Calculated properties

With HSE06, we obtain for 2H-WTe2 (#194) (at 2 gigapascals) a median of the energy distribution of optical transitions of 4.165 eV.
With PBEsol, we obtain for low quartz (SiO2) a median of the energy distribution of optical transitions of 12.79 eV.
With SCAN, we obtain for Pb2HgO2Cl2 (C2/m) a median of the energy distribution of optical transitions of 6.387 eV.
With PBEsol, we obtain for NiAs-type BaO (P63/mmc) (-2.4% biaxial strain in the (11-20) plane) a median of the energy distribution of optical transitions of 7.391 eV, an E_strain of 9.775 meV/atom and an average in-plane stress (σxx + σyy)/2 (tensile > 0) of -3.117 GPa.
Calculations on 2H beta-GaSe (+1% [0001] uniaxial strain) with rev-vdW-DF2 yield a median of the energy distribution of optical transitions of 4.321 eV, an E_strain of 0.116 meV/atom and a σ_uniaxial (tensile > 0) of 0.304 GPa.
With r2SCAN+rVV10, we obtain for HfZr2S2Se4 (#156) a median of the energy distribution of optical transitions of 3.566 eV.
With PBEsol, we obtain for Au2CaSe4 (#88) (at 1 gigapascals) a median of the energy distribution of optical transitions of 2.338 eV.
With HLE17, we obtain for InAgTe2 (#29) a median of the energy distribution of optical transitions of 2.856 eV.